Simulation summary

Crystal & Symmetry & System & Theory & Remark & Result \\
\hline
In3GaN4 & P-4m2 & - & PBEsol & - & calculated E$_{gap}$ (HOMO-LUMO) 0.000 eV \\
O9 S2 U1 & P$\bar{1}$ & N-for-O substitution (NO) (site 2 of 9), 5.56% N doping & HSE06 & - & calculated E$_{gap}$ (HOMO-LUMO) 2.841 eV; total magnetic moment per cell 1 μB; maximum atom-resolved spin moment 0.576 μB \\
TiMnIrSn & F$\bar{4}$3m, cubic & point defect $\mathrm{Ir_{Mn}}^{0}$, calculated in a cell of 32 atoms & r2SCAN & doubtful: the moment doesn't fit the electron count, so bands are partly filled on this k-mesh & calculated E$_{gap}$ (HOMO-LUMO) 0.000 eV \\
Sn$_5$Ge$_8$C & Cm, monoclinic & point defect $\mathrm{In_{Sn}}$ (site 5 of 5), 1 out of 15 & LDA & - & calculated E$_{gap}$ (HOMO-LUMO) 0.000 eV \\
SrBi$_2$O$_4$ & C2/m, monoclinic & point defect $\mathrm{Mg_{Bi}}$ (site 2 of 2), 1 out of 8 & HSE06+D3(BJ) & - & calculated E$_{gap}$ (HOMO-LUMO) 2.118 eV; total magnetic moment per cell 1 μB; maximum atom-resolved spin moment 0.719 μB \\
Mg$_2$SiO$_4$ (magnesium orthosilicate) & P$\bar{3}$m1, trigonal & point defect $\mathrm{Cr_{Si}}$, 1 out of 6 & PBEsol & - & calculated E$_{gap}$ (HOMO-LUMO) 1.234 eV \\
ordered Pb$_3$SnSe$_{1.5}$Te$_{2.5}$ & Amm2, orthorhombic & - & optB88-vdW & - & calculated E$_{gap}$ (HOMO-LUMO) 0.036 eV \\
glaserite-type LuO$_{8}$P$_{2}$Rb$_{3}$ & - & neutral phosphorus vacancy (V$_\text{P}$), supercell of 42 atoms & DD-RSH-CAM & - & calculated E$_{gap}$ (HOMO-LUMO) 4.562 eV; total magnetic moment per cell 1 μB; maximum atom-resolved spin moment 0.851 μB \\
SiSe$_2$ (silicon diselenide) & P2$_1$/c, monoclinic & point defect $\mathrm{W_{Si}}$ (site 2 of 2), 1 out of 8 & HISS & - & calculated E$_{gap}$ (HOMO-LUMO) 1.601 eV \\
zircon scandium vanadate & - & point defect $\mathrm{Li_{V}}$, 1 out of 8 & PBEsol & - & calculated E$_{gap}$ (HOMO-LUMO) 0.190 eV \\
ordered Sn$_{1.5}$Si$_{2.5}$Ge$_3$C & P1, triclinic & point defect $\mathrm{V_{Si}}^{0}$ (site 1 of 5), calculated in a cell of 32 atoms & r2SCAN & - & calculated E$_{gap}$ (HOMO-LUMO) 0.000 eV \\
ordered Zr$_{0.5}$Ti$_{0.5}$SnSe$_4$ & P3m1, trigonal & point defect $\mathrm{V_{Se}}^{0}$ (site 8 of 8), calculated in a cell of 48 atoms & SCAN0 & doubtful: the moment doesn't fit the electron count, so bands are partly filled on this k-mesh & calculated E$_{gap}$ (HOMO-LUMO) 0.000 eV; total magnetic moment per cell 1.5 μB; maximum atom-resolved spin moment 0.203 μB \\
ordered ZnS$_{0.375}$Se$_{0.375}$Te$_{0.25}$ & P3m1, trigonal & point defect $\mathrm{V_{S}}^{0}$ (site 2 of 3), calculated in a cell of 48 atoms & LDA & - & calculated E$_{gap}$ (HOMO-LUMO) 0.193 eV \\
Sn$_4$PtS$_8$Se$_2$ & P3m1, trigonal & point defect $\mathrm{Sb_{Sn}}$ (site 2 of 4), x_Sb = 8.33% & HSE06+D3(BJ) & - & calculated E$_{gap}$ (HOMO-LUMO) 0.000 eV \\
Hg$_3$S$_2$Se & Cm, monoclinic & point defect $\mathrm{In_{Hg}}$ (next to 3 S and 1 Se), 1 out of 18 & HSE06 & - & calculated E$_{gap}$ (HOMO-LUMO) 0.000 eV \\
NbGa$_{11}$Se$_{18}$ & P1, triclinic & - & PBEsol & - & calculated E$_{gap}$ (HOMO-LUMO) 0.212 eV \\
InGa3AsSb3 & Pm & - & HSE06 & - & calculated E$_{gap}$ (HOMO-LUMO) 0.061 eV \\
Hf2ZrSnSe8 & P3m1 & Br substituting for Se (site 3 of 8), 1 in 24 & DD-RSH-CAM & - & calculated E$_{gap}$ (HOMO-LUMO) 0.000 eV \\
ordered Hf$_{0.5}$Zr$_{0.5}$STe & - & point defect $\mathrm{Sb_{Te}}$ in a sheet, x_Sb = 25% & HSE06 & - & calculated E$_{gap}$ (HOMO-LUMO) 0.000 eV \\
orthorhombic zinc silicon nitride & Pna2$_1$, orthorhombic & point defect $\mathrm{Ru_{Zn}}$, x_Ru = 12.5% & BEEF-vdW & - & calculated E$_{gap}$ (HOMO-LUMO) 0.690 eV \\
SrGeN$_2$ & I$\bar{4}$2d, tetragonal & point defect $\mathrm{V_{Ge}}^{0}$, calculated in a cell of 32 atoms & HSE06 & - & calculated E$_{gap}$ (HOMO-LUMO) 1.459 eV; total magnetic moment per cell 4 μB; maximum atom-resolved spin moment 0.575 μB \\
ordered Ga$_{1.25}$Al$_{0.75}$NP & Pm, monoclinic & point defect $\mathrm{As_{P}}$ (site 2 of 4), 1 out of 8 & AM05 & - & calculated E$_{gap}$ (HOMO-LUMO) 0.000 eV \\
Ag2TlAlS4 & I-4 & - & HSE06 & - & calculated E$_{gap}$ (HOMO-LUMO) 1.574 eV \\
rutile NiF2 & P42/mnm & Cu substituting for Ni, 1 in 8 & RS-DDH & - & calculated E$_{gap}$ (HOMO-LUMO) 4.367 eV; total magnetic moment per cell 1 μB; maximum atom-resolved spin moment 1.788 μB \\